DFT results

a free-standing ZrO₂ slab (parent phase: non-polar orthorhombic Pbcn, orientation: (001), cation layers: 6) (H₂O adsorbed on both surfaces at 1 per 28 Å² each, indexed to lattice parameters 5.0, 5.6 and 5.2 Å) was studied in one-shot HSE06 on r²SCAN+rVV10 orbitals and geometries (remark: the same calculation in r2SCAN+rVV10 missed its lab check; the Pbcn crystal isn't quite a minimum; it may have no barrier to the lower form; rough, as the bare film leaves this phase; only metastable), where its E_ads per H₂O on the clean slab (negative if exothermic) equals -1.474 eV.

a substrate-free Hf₀.₅Zr₀.₅O₂ film with a thickness of 8 cation layers, cut parallel to the (101) plane of the polar Pca21 crystal (alternating hafnium and zirconium planes, polar direction c, 1 by 2 cell of area 74 Å² in which the positive face gains 3 F⁻ and the negative face has 3 O replaced by F) was studied in r²SCAN on r²SCAN+rVV10 geometries (remark: not checked against measurements; includes the effect of the field from its faces' net charge; the bare film is only metastable), where its reaction energy per pair of surface charges added to the bare film, consuming HF and releasing H₂O (negative = favorable) equals -3.418 eV.

a free-standing (101) film of 8 cation layers cut from polar orthorhombic (Pca21) HfO2 (polar axis c, with 1 × (O replaced by NH) on each face per 36 Å² cell) was studied in PBEsol on r²SCAN+rVV10 geometries (remark: not checked against measurements; includes the effect of the field from its faces' net charge; the bare film is only metastable; it may have no barrier to the lower form; only metastable), where its energy of reaction of the bare film with NH₃ to release H₂O, per O replaced by NH (exothermic if negative) equals 0.816 eV.